First-principles data

Formula; Space group; Case; Functional; Remark; Result
AgSnSb2; Cmmm, No. 65; -; PET-MAD-S 1.6 (machine-learned potential); -; "Voigt–Reuss–Hill shear modulus 17.12 GPa; Hill-averaged Young's modulus 47.05 GPa; VRH Poisson's ratio 0.374; vL (polycrystal) 3.379 km/s; vt (polycrystal) 1.516 km/s; Debye temperature derived from elastic moduli 171.4 K"
V3Ni2; I4/mmm, No. 139; uniaxial [001] strain of +2%; r²SCAN+rVV10; -; atomic volume 11.9 Å³/atom
K2RbSc3Se6; Cm, No. 8; -; r2SCAN meta-GGA; doubtful; electron effective mass m* 0.83 m_0
zinc-blende cobalt mononitride; -; 12 GPa; vdW-DF; -; "electronic DOS in a window of about ±0.2 eV centered on the Fermi energy 0.742 states/eV per atom; average band velocity magnitude at EF 4.903 10⁵ m/s"
HfTiFe4; F-43m; -; r²SCAN+rVV10; doubtful; net magnetization 1.18 μB/atom
MoPt4; I4/m, No. 87; -; LAK; -; atomic volume 15.8 Å³/atom
Nb3B4; Immm; -2.4% biaxial strain in the (100) plane, other dimensions held; r2SCAN meta-GGA; -; "electronic DOS in a window of about ±0.2 eV centered on the Fermi energy 0.259 states/eV per atom; energy relative to the unstrained structure 28.05 meV per atom; mean in-plane stress σ∥ (positive = tensile) -19.00 GPa"
PbBe2ZnSe4; Pm, No. 6; -; HSE06 hybrid DFT; -; average distance from the Be site to its 4 nearest neighbors 2.278 angstrom
Zr3NiO; Cmcm; -; WC; -; theoretical Eg 0.00 eV
Ba2TlAlO5; Imma, No. 74; -; r2SCAN meta-GGA; -; "calculated density 6.727 g/cm3; average nearest-neighbor distance 2.096 angstrom; unit-cell parameter a 5.897 angstrom; cell parameter along the b axis 15.64 angstrom; c lattice constant 6.272 angstrom; average distance from the Tl site to its 6 nearest neighbors 2.262 angstrom"
CdZn5S4Te2; P3m1; -; SCAN; -; electron effective mass m* 0.15 m_0
inverse Heusler Mn2CoSi; F-43m; -; DFT (PBEsol); -; formation energy per atom -0.42 eV/atom
ordered CGe0.5Si4.5; P3m1, No. 156; -; r2SCAN meta-GGA; -; "calculated density 2.840 g/cm3; average nearest-neighbor distance 2.138 angstrom; unit-cell parameter a 3.604 angstrom; c lattice constant 18.16 angstrom; average distance from the C site to its 4 nearest neighbors 2.104 angstrom"
Pd3Cu5; Cmmm, No. 65; -; MEAM (force field); -; atomic volume 12.4 Å³/atom
ScAuO2; P6_3/mmc, No. 194; -; r2SCAN meta-GGA; without LO-TO splitting; highest optical phonon frequency at Γ 695 cm-1
Cd6SSe2Te3; Pm; -; r2SCAN meta-GGA; -; lowest zone-center optical phonon frequency (negative if imaginary) 27.36 cm-1